compound; space group; case; method; remark; formation energy per atom [eV atom⁻¹]
lithium tetraselenophosphate; No. 121; -; LDA; -; -0.76
Ta2WMo3; Amm2; -; GGA-PBEsol; doubtful: it includes the strain energy of another functional's geometry; -0.07
Ga6 S1 Se1 Te4; -; freestanding sheet; revPBE; doubtful: it includes the strain energy of another functional's geometry; -0.45
Ba1 Bi1 Cl1 O2; No. 63; -; WC; -; -2.14
CdZnS2; R3m; -; LDA; doubtful: it includes the strain energy of another functional's geometry; -0.75
Ge3SiO8; P2/m; -; r²SCAN; -; -2.06
Co2 Mn3 Ni7; No. 10; -; r²SCAN; -; -0.16
S3 Se3 Sn1 Ti2; -; freestanding sheet; r²SCAN; -; -1.02